With r2SCAN+rVV10, we obtain for the reaction O-H* + Zr(NMe2)4 → O-Zr(NMe2)3* + HNMe2 (first ligand exchange) on amorphous SiO2 surface with 4.1 OH groups per square nanometer (A_cell = 1.45 nm²) (remark: one patch of a glass that a learned potential made; other bonds change too; the saddle covers only a later part of the step; so low a frequency is only rough) a lower bound on the magnitude of the TS imaginary frequency of 66 cm^-1.